Computed values

At the rev-vdW-DF2//r²SCAN+rVV10 level, the etch step (*Si)2(*SiH)Si(OH) + H2O(g) + H2O(g) → (*Si)(*SiH)Si(OH)2 + *SiH + H2O(g) (H2O breaking the Si-Si back bond, with a second H2O as the proton's relay) on Si(100)-(2×1) with one OH and one H on each dimer, all OH on the same side of the dimer row (1.18 nm² surface cell) (remark: not checked against measurements) shows an E_ads of both molecules together before reaction (negative if bound) of -1.28 eV, a ΔE_rxn (separated reactants → separated products) of -0.34 eV, a best-site net reaction energy including product desorption, relative to the separated reactants of -0.50 eV and a reaction energy before product desorption, relative to the separated reactants of -0.83 eV.
At the LAK ΔSCF on r²SCAN geometries level, a Hf atom (bonded to 5 O at 1.90 to 2.31 Å; 2.3 Å from the defect's centre; 3.0 Å into the monoclinic HfO2(010) from the electrode's outer plane) at an O vacancy (2.0 Å into the monoclinic HfO2(010) from the electrode's outer plane) in a stack of monoclinic HfO2(010) between TiN(001) electrodes with 3.7 more O per nm² (remark: atoms' shifts narrowly missed their lab check; one small model of the interface; a lower structure may be missing; a final state screened by an electron from the metal, up to 1 eV under the poorly screened one; the shift's zero is unsure by a few tenths of an eV; the frozen core made Hf's shifts 21% too large in test molecules) shows a Hf 4f binding energy shift referenced to the average in defect-free monoclinic HfO2(010) at 3–5.5 Å from the metal of -0.30 eV.
According to PBE0-D3(BJ), the gas-phase reaction W(CO)5(OH2) → W(CO)5 + H2O (remark: this method missed its lab check) has a bond dissociation enthalpy at 298 K of 85.1 kJ mol⁻¹ and a ΔrS(298 K, 1 bar) of 122 J/(mol K).
At the harmonic transition-state theory on RPBE//rev-vdW-DF2 level, the reaction WO(OH)Cl2* → WO2Cl2* + H* on W(110) (remark: a pose with a barely broken bond is lower) shows a log10 of the site-normalized backward rate constant in s⁻¹ at unit coverages, 300 °C of 2.3.